Crystal & Symmetry & Functional & Remark & Energy relative to the composition-weighted average of HfTaSi and HfWSi in their P4/nmm forms [meV/atom] \\
\hline
Hf4TaW3Si4 & I-42m & PET-OMat-S (machine-learned potential) & doubtful: the cell and its end members may not have kept one structure & -13.80 \\